First-principles data

At the HSEsol level, 4H-Ge (+3% uniaxial strain along [0001]) shows a theoretical band gap E$_{g}$ of 0.33 eV.
According to DFT (PBEsol), yttrium iron carbide (Y$_{2}$FeC$_{2}$) (#12) (+3% biaxial strain in the (001) plane) has a theoretical band gap E$_{g}$ of 0.00 eV.
According to HISS, molybdenum rhenium gallium carbide (MoReGaC) (#164) has a theoretical band gap E$_{g}$ of 0.00 eV.
According to DFT (PBEsol), calcium ruthenium carbide (CaRuC) (#129) (at 3 GPa) has a theoretical band gap E$_{g}$ of 0.00 eV.
According to DFT (PBEsol), orthorhombic perovskite BaTiO$_{3}$ (+1.5% shear strain between [010] and [100]) has a theoretical band gap E$_{g}$ of 2.14 eV. As measured, unstrained BaTiO3 (perovskite, P4mm) has a band gap of 3.3 eV (approximate).
At the LC-ωPBE level, CaGeAs$_{2}$O$_{8}$ (#12) shows a theoretical band gap E$_{g}$ of 10.32 eV.
At the DFT (PBEsol) level, Al$_{5}$Ga$_{2}$P$_{6}$As (#160) shows a theoretical band gap E$_{g}$ of 1.18 eV.
At the r2SCAN meta-GGA level, tantalum lead carbide (Ta$_{3}$PbC) (#63) shows a theoretical band gap E$_{g}$ of 0.00 eV.